hybrid DFT (HSE06) run on NiCuTe [No. 216], biaxially strained by -2% in the (001) plane (remark: doubtful: the k-mesh, or the interpolation on it, may be too coarse; without LO-TO splitting) finished: highest phonon wavenumber at q = 0 (without LO–TO splitting) = 228 cm-1
DFT (r2SCAN) run on CuSn4 [No. 68] finished: ΔEf = 0.13 eV atom⁻¹
r2SCAN+D4 run on Bi2Te2Se [Immm] finished: V/N = 33.8 A^3/atom
PET-OMat-S (machine-learned potential) run on NaAgLiSb [No. 186], +1% biaxial (0001) strain at constant perpendicular cell length (remark: without LO-TO splitting) finished: highest phonon wavenumber at q = 0 (without LO–TO splitting) = 299 cm-1
MGGAC run on Y2Sc2AlN5 [No. 166] finished: directionally averaged hole effective mass (harmonic mean) = 0.438 m_0
r2SCAN+SOC run on Pb2CaSbBr2Cl [P4/mmm] finished: ΔEf = -1.13 eV atom⁻¹
DFT (PBEsol) run on W3Ge [P4/mmm] finished: V/N = 15.3 A^3/atom
DFT (PBEsol) run on LiNbS3 [No. 38] finished: frequency of the lowest Γ-point optical mode (negative values denote imaginary frequencies) = -135.7 cm-1